- SnInAu2, thin (11-20)-oriented layer, film thickness ~8 Å, plane indexed on the ordered lattice, Al replacing the outermost In atoms: HSE03 workfunction 4.61 eV
- orthorhombic SnCuScS3 [Cmc21, orthorhombic], neutral vacant tin site (Va_Sn), simulation box of 36 atoms: r2SCAN+D3(BJ)-ATM+SOC theoretical widest band gap in the vicinity of the Fermi level 1.434 eV, theoretical electronic gap between occupied and empty levels 0.000 eV
- Janus SnSSe [P3m1], sheet, 2 layers: GLLB-SC me* 0.36 m_e
- La2CoNiO6 [R-3], (11-20) surface, 8.1 Å film: HSE06 net magnetic moment μ 0.43 Bohr magnetons per atom